DFT results

An ordered monolayer of the phosphonic acid C8H19O3P (R-PO(OH)2 → RPO3H* + H*, R = octyl, H* on a surface anion) on clean rutile SnO2(110) slab (grafting density 3.11 molecules/nm², 2 per simulation cell) was studied in rev-vdW-DF2 (remark: this kind of calculation missed its lab check; sensitive to the slab's thickness; such changes were mostly too negative; a proton has passed between the heads, so the equation gives their average form), where its change in work function on coating (the step in the vacuum level, with no band bending) equals -1.38 eV.
Within r²SCAN+rVV10 on rev-vdW-DF2 geometries, an ordered monolayer of the alkyne C8H6 (R-C≡CH → RCC* + ½ H2, R = phenyl) on bare NiAl(110) (4.33 molecules per nm², 2 per cell) (remark: this kind of calculation missed its lab check; such changes were mostly too negative) is found to have a change in work function on coating of -1.74 eV.
An ordered monolayer of the thiol C11H22S (R-SH → RS* + H*, R = undec-10-enyl, H* on a surface anion) on clean monoclinic HfO2(001) (grafting density 3.79 molecules/nm², 1 per simulation cell) was studied in rev-vdW-DF2 (remark: this kind of calculation missed its lab check; such changes were mostly too negative; the surface may rebuild to a lower form), where its change in work function on coating (the step in the vacuum level, with no band bending) equals -0.23 eV.
Within r²SCAN+rVV10 on rev-vdW-DF2 geometries, an ordered monolayer of the amine C10H6F17N (R-NH2 → RNH2*, R = 1H,1H,2H,2H-perfluorodecyl) on pristine (0001) facet of Co (grafting density 3.17 molecules/nm², 1 per simulation cell) (remark: this kind of calculation missed its lab check; such changes were mostly too negative) is found to have a change in work function on coating of -1.38 eV.
Within BEEF-vdW on rev-vdW-DF2 geometries, an ordered monolayer of the alkyne C10H18 (R-C≡CH → RCC* + ½ H2, R = octyl) on bare Ni(111) (3.85 molecules per nm², 1 per cell) (remark: this kind of calculation missed its lab check; such changes were mostly too negative) is found to have a change in work function on coating of -1.26 eV.
Within optB88-vdW on rev-vdW-DF2 geometries, an ordered monolayer of the alcohol C10H5F17O (R-OH → RO* + ½ H2, R = 1H,1H,2H,2H-perfluorodecyl) on bare Al(111) (2.42 molecules per nm², 1 per cell) (remark: this kind of calculation missed its lab check; such changes were mostly too negative; noisy by about 0.05 eV; a thicker slab binds a little more weakly) is found to have a change in work function on coating of -0.49 eV.
An ordered monolayer of the thiol C8H18S (R-SH → RS* + ½ H2, R = octyl) on pristine (110) facet of Nb (grafting density 4.34 molecules/nm², 1 per simulation cell) was studied in r²SCAN+rVV10 on rev-vdW-DF2 geometries (remark: this kind of calculation missed its lab check; such changes were mostly too negative), where its change in work function on coating equals -2.27 eV.
An ordered monolayer of the aminosilane C15H33NSi (O-H* + R-SiMe2(NMe2) → O-SiMe2R* + HNMe2, R = undec-10-enyl) on hydroxylated α-Al2O3(0001), with 15.3 bridging OH per nm² (3.41 molecules per nm², 2 per cell) was studied in rev-vdW-DF2 (remark: this kind of calculation missed its lab check; such changes were mostly too negative), where its change in work function on coating (the step in the vacuum level, with no band bending) equals 0.75 eV.
Within r²SCAN+rVV10 on rev-vdW-DF2 geometries, an ordered monolayer of the phosphonic acid C12H27O3P (R-PO(OH)2 → RPO3H* + ½ H2, R = dodecyl) on pristine (0001) facet of Re (grafting density 5.08 molecules/nm², 1 per simulation cell) (remark: this kind of calculation missed its lab check; such changes were mostly too negative) is found to have a change in work function on coating of -2.78 eV.
An ordered monolayer of C6H6O (R-OH → RO* + H*, R = phenyl, H* on a surface anion) on wurtzite ZnO, clean (10-10) surface (grafting density 2.98 molecules/nm², 1 per simulation cell) was studied in r²SCAN+rVV10 on rev-vdW-DF2 geometries (remark: this kind of calculation missed its lab check; such changes were mostly too negative), where its change in work function on coating (the step in the vacuum level, with no band bending) equals -0.58 eV.
An ordered monolayer of the thiol C12H10S (R-SH → RS* + ½ H2, R = biphenyl-4-yl) on pristine (111) facet of Ir (grafting density 5.24 molecules/nm², 2 per simulation cell) was studied in rev-vdW-DF2 (remark: this kind of calculation missed its lab check; such changes were mostly too negative), where its change in work function on coating equals -2.75 eV.
An ordered monolayer of the phosphonic acid C4H11O3P (R-PO(OH)2 → RPO3H* + ½ H2, R = butyl) on pristine (110) facet of Ta (grafting density 3.72 molecules/nm², 2 per simulation cell) was studied in r²SCAN+rVV10 on rev-vdW-DF2 geometries (remark: this kind of calculation missed its lab check; such changes were mostly too negative), where its change in work function on coating equals -2.94 eV.
Within BEEF-vdW on rev-vdW-DF2 geometries, an ordered monolayer of the amine C12H27N (R-NH2 → RNH2*, R = dodecyl) on clean β-Ga2O3 (010) surface (grafting density 1.46 molecules/nm², 1 per simulation cell) (remark: this kind of calculation missed its lab check; such changes were mostly too negative) is found to have a change in work function on coating (the step in the vacuum level, with no band bending) of -0.91 eV.
Within optB88-vdW on rev-vdW-DF2 geometries, an ordered monolayer of the phosphonic acid C6H6F9O3P (R-PO(OH)2 → RPO3H* + ½ H2, R = 1H,1H,2H,2H-perfluorohexyl) on uncoated TiN(100) substrate (grafting density 3.74 molecules/nm², 2 per simulation cell) (remark: this kind of calculation missed its lab check; such changes were mostly too negative; noisy by about 0.05 eV) is found to have a change in work function on coating of 2.20 eV.
An ordered monolayer of the phosphonic acid C6H7O3P (R-PO(OH)2 → RPO3* + H2, R = phenyl) on pristine (111) facet of Rh (grafting density 4.02 molecules/nm², 2 per simulation cell) was studied in optB88-vdW on rev-vdW-DF2 geometries (remark: this kind of calculation missed its lab check; such changes were mostly too negative; noisy by about 0.05 eV), where its change in work function on coating equals -1.15 eV.
An ordered monolayer of the carboxylic acid C7H5F9O2 (R-COOH → RCOO* + H*, R = 1H,1H,2H,2H-perfluorohexyl, H* on a surface anion) on bare rutile TiO2(110) (3.49 molecules per nm², 2 per cell) was studied in r²SCAN+rVV10 on rev-vdW-DF2 geometries (remark: this kind of calculation missed its lab check; sensitive to the slab's thickness; such changes were mostly too negative; protons moved, so the layer isn't quite the equation's product), where its change in work function on coating (the step in the vacuum level, with no band bending) equals 0.16 eV.
An ordered monolayer of the sulfonic acid C10H5F17O3S (R-SO3H → RSO3* + H*, R = 1H,1H,2H,2H-perfluorodecyl, H* on a surface anion) on uncoated GaN(10-10) substrate (grafting density 2.03 molecules/nm², 1 per simulation cell) was studied in r²SCAN+rVV10 on rev-vdW-DF2 geometries (remark: this kind of calculation missed its lab check; such changes were mostly too negative), where its change in work function on coating (the step in the vacuum level, with no band bending) equals 0.51 eV.
Within optB88-vdW on rev-vdW-DF2 geometries, an ordered monolayer of the alkyne C12H5F17 (R-C≡CH → RCC* + ½ H2, R = 1H,1H,2H,2H-perfluorodecyl) on bare Pt(111) (3.75 molecules per nm², 1 per cell) (remark: this kind of calculation missed its lab check; such changes were mostly too negative; noisy by about 0.05 eV) is found to have a change in work function on coating of -0.45 eV.
An ordered monolayer of the thiol C7H8S (R-SH → RS* + H*, R = benzyl, H* on a surface anion) on bare monoclinic ZrO2(-111) (4.51 molecules per nm², 2 per cell) was studied in r²SCAN+rVV10 on rev-vdW-DF2 geometries (remark: this kind of calculation missed its lab check; such changes were mostly too negative; protons moved, so the layer isn't quite the equation's product), where its change in work function on coating (the step in the vacuum level, with no band bending) equals -1.25 eV.
Within BEEF-vdW on rev-vdW-DF2 geometries, an ordered monolayer of the alkyne C10H18 (Ge-H* + R-C≡CH → Ge-CH=CHR*, R = octyl) on (111) face of Ge with one Ge–H bond per top-layer atom (grafting density 3.61 molecules/nm², 1 per simulation cell) (remark: this kind of calculation missed its lab check; such changes were mostly too negative) is found to have a change in work function on coating (the step in the vacuum level, with no band bending) of -0.88 eV.
An ordered monolayer of the amine C8H19N (R-NH2 → RNH2*, R = octyl) on theta-TaN(0001) terminated by Ta (grafting density 4.48 molecules/nm², 1 per simulation cell) was studied in r²SCAN+rVV10 on rev-vdW-DF2 geometries (remark: this kind of calculation missed its lab check; such changes were mostly too negative), where its change in work function on coating equals -3.04 eV.
An ordered monolayer of the thiol C11H25NS (R-SH → RS* + H*, R = 11-aminoundecyl, H* on a surface anion) on bare AlN(10-10) (2.59 molecules per nm², 2 per cell) was studied in BEEF-vdW on rev-vdW-DF2 geometries (remark: this kind of calculation missed its lab check; such changes were mostly too negative), where its change in work function on coating (the step in the vacuum level, with no band bending) equals -1.34 eV.
An ordered monolayer of the sulfonic acid C10H5F17O3S (R-SO3H → RSO3* + ½ H2, R = 1H,1H,2H,2H-perfluorodecyl) on uncoated RuAl(110) substrate (grafting density 2.66 molecules/nm², 1 per simulation cell) was studied in r²SCAN+rVV10 on rev-vdW-DF2 geometries (remark: this kind of calculation missed its lab check; r2SCAN+rVV10's magnetism here may be an artefact; such changes were mostly too negative), where its change in work function on coating equals -0.41 eV.
Within optB88-vdW on rev-vdW-DF2 geometries, an ordered monolayer of the thiol C6HF5S (R-SH → RS* + H*, R = pentafluorophenyl, H* on a surface anion) on clean monoclinic WO3(001) (grafting density 3.69 molecules/nm², 2 per simulation cell) (remark: this kind of calculation missed its lab check; such changes were mostly too negative; protons moved, so the layer isn't quite the equation's product) is found to have a change in work function on coating (the step in the vacuum level, with no band bending) of -0.19 eV.
Within r²SCAN+rVV10 on rev-vdW-DF2 geometries, an ordered monolayer of the silanetriol C11H26O4Si (O-H* + R-Si(OH)3 → O-Si(OH)2R* + H2O, R = 11-hydroxyundecyl) on fully OH-capped 4H-SiC(0001) surface, one OH per topmost Si (grafting density 3.49 molecules/nm², 2 per simulation cell) (remark: this kind of calculation missed its lab check; on the hexagonally stacked one of this polytype's two terraces; such changes were mostly too negative; the silanes aren't cross-linked; the uncoated slab has two close forms, which differ in work function) is found to have a change in work function on coating (the step in the vacuum level, with no band bending) of 1.37 eV.
An ordered monolayer of the alkyne C8H6 (R-C≡CH → RCC* + ½ H2, R = phenyl) on bare Au(111) (3.43 molecules per nm², 1 per cell) was studied in rev-vdW-DF2 (remark: this kind of calculation missed its lab check; such changes were mostly too negative; without the herringbone reconstruction), where its change in work function on coating equals -1.83 eV.
An ordered monolayer of the thiol C4H10S (R-SH → RS* + ½ H2, R = butyl) on bare CoSi2(111), ending in a Si-Co-Si trilayer (grafting density 5.47 molecules/nm², 2 per simulation cell) was studied in r²SCAN+rVV10 on rev-vdW-DF2 geometries (remark: this kind of calculation missed its lab check; such changes were mostly too negative), where its change in work function on coating equals -2.48 eV.
An ordered monolayer of the phosphonic acid C12H27O3P (R-PO(OH)2 → RPO3H* + H*, R = dodecyl, H* on a surface anion) on bare RuO2(110) (5.1 molecules per nm², 2 per cell) was studied in optB88-vdW on rev-vdW-DF2 geometries (remark: this kind of calculation missed its lab check; r2SCAN+rVV10's magnetism here may be an artefact; such changes were mostly too negative; noisy by about 0.05 eV; not every molecule is bonded to the surface; protons moved, so the layer isn't quite the equation's product; without spin, though the layer may be magnetic), where its change in work function on coating equals -0.68 eV.
Within BEEF-vdW on rev-vdW-DF2 geometries, an ordered monolayer of the phosphonic acid C18H39O3P (R-PO(OH)2 → RPO3H* + ½ H2, R = octadecyl) on pristine (111) facet of Pd (grafting density 4.36 molecules/nm², 2 per simulation cell) (remark: this kind of calculation missed its lab check; r2SCAN+rVV10's magnetism here may be an artefact; such changes were mostly too negative; without spin, though the layer may be magnetic) is found to have a change in work function on coating of -1.32 eV.
Within rev-vdW-DF2, an ordered monolayer of the carboxylic acid C12H25NO2 (R-COOH → RCOO* + ½ H2, R = 11-aminoundecyl) on pristine (110) facet of Mo (grafting density 4.09 molecules/nm², 2 per simulation cell) (remark: this kind of calculation missed its lab check; such changes were mostly too negative; a carboxylate has bent over, and binds through its carbon too) is found to have a change in work function on coating of -1.79 eV.
Within BEEF-vdW on rev-vdW-DF2 geometries, an ordered monolayer of the sulfonic acid C12H26O3S (R-SO3H → RSO3* + ½ H2, R = dodecyl) on pristine (111) facet of Ag (grafting density 3.97 molecules/nm², 2 per simulation cell) (remark: this kind of calculation missed its lab check; such changes were mostly too negative) is found to have a change in work function on coating of -0.79 eV.
An ordered monolayer of the thiol C10H5F17S (R-SH → RS* + ½ H2, R = 1H,1H,2H,2H-perfluorodecyl) on tetragonal W2N of β-Mo2N type, bare (001) surface (grafting density 2.73 molecules/nm², 1 per simulation cell) was studied in rev-vdW-DF2 (remark: this kind of calculation missed its lab check; such changes were mostly too negative), where its change in work function on coating equals 0.66 eV.